Calculated properties

Calculations on the reaction [C7H7N]H* + Hf(NMe2)4 → [C7H7N]Hf(NMe2)3* + HNMe2 (Hf(NMe2)4 = tetrakis(dimethylamido)hafnium) at a full inhibitor layer of p-toluidine (bound by toluidine + OH* → C7H8N* + H2O; 4.2 per nm²), less one molecule per cell, on amorphous HfO₂ with 6.7 OH/nm² (slab cell with a surface area of 1.19 nm²) with optB88-vdW//r2SCAN+rVV10 (remark: not checked against measurements; an unconfirmed saddle; one patch of a glass that a learned potential made; other bonds change too) yield an apparent barrier (transition state vs. separated reactants) of 0.88 eV and an energy barrier with respect to the adsorbed state of 2.06 eV.

With RPBE//r2SCAN+rVV10, we obtain for the reaction SiC3H9* + Cl* → SiC2H6Cl* + CH3* at a full inhibitor layer of chlorotrimethylsilane (bound by SiMe3Cl → SiC3H9* + Cl*; 2.2 per nm²) on bare TiN(100) surface (slab cell with a surface area of 1.78 nm²) (remark: r2SCAN+rVV10 missed its lab check on layers' densities and losses) an activation energy of 0.97 eV.

With rev-vdW-DF2//r2SCAN+rVV10, we obtain for the reaction [C3H3N2]* + HfCl4 → Cl* + [C3H3N2]HfCl3* at a full inhibitor layer of imidazole (bound by imidazole → C3H3N2* + ½ H2; 4.4 per nm²) on pristine Ru(0001) (slab cell with a surface area of 1.57 nm²) (remark: not checked against measurements; from a constrained structure, not a true saddle; the top may be a constrained point on the way into the layer) an apparent barrier (transition state vs. separated reactants) of -0.16 eV.

With transition-state theory on ωB97M-V//r2SCAN+rVV10, we obtain for the reaction Si-H* + RuO4 → Si-(RuO4·H)* on α-cristobalite SiO2(101) with 4.9 Si-H per nm² (1.63 nm² cell, gas at 10 Pa) (remark: r2SCAN+rVV10 missed its lab check on sticking probabilities; a lower, reacted state exists) an Arrhenius activation energy of the reaction from the adsorbed state at 250 °C of 0.51 eV, a log10 of the surface reaction rate constant relative to the adsorbed state, k in s⁻¹, T = 250 °C of 7.0, a lg(k_rev/s⁻¹), T = 250 °C of -31.7 and a log10 γ (γ = reaction probability per collision) at 250 °C of -5.9.

Calculations on the reaction [C4H9S]* + Hf(NO3)4 → NO3* + [C4H9S]Hf(NO3)3 at a full inhibitor layer of butanethiol (bound by BuSH → C4H9S* + ½ H2; 6.1 per nm²), less one molecule per cell, on pristine W(110) (slab cell with a surface area of 1.48 nm²) with r2SCAN+rVV10 (remark: not checked against measurements; other bonds change too; the reference layer relaxed to a lower form) yield a reaction energy including product desorption, relative to the separated reactants of -4.95 eV.

Calculations on the reaction MoO2Cl2 → MoO2Cl2 (which only trades Cl with the surface, and is left with no bond to it) on Cu(100) with 0.5 ML Cl in fourfold hollows, c(2×2) (slab cell with a surface area of 1.01 nm²) with rev-vdW-DF2//r2SCAN+rVV10 (remark: not checked against measurements; a product has no bond to the surface, and might desorb) yield an energy of the adsorbed products relative to the separated reactants of -0.34 eV.